First-principles data

1. Zr5NbN5 (C2/m, No. 12): PET-OMAD-S (machine-learned potential) bulk modulus B 213 GPa
2. Mg3PtGa3Ge2 (P-62m): r2SCAN meta-GGA average volume per atom 18 Å3/atom
3. CoB (P-6m2), on the lattice of RuB: mTASK DOS within ~0.2 eV of E_F 0.396 states/eV per atom, mean Fermi speed 5.546 10⁵ m/s, DOS spin polarization near E_F -18.73 %, maximum atom-resolved spin moment 1.437 μ_B
4. CrVB2 (Amm2, No. 38), under biaxial strain of +1.5% in the (001) plane: PET-OMAD-S (machine-learned potential) average volume per atom 9 Å3/atom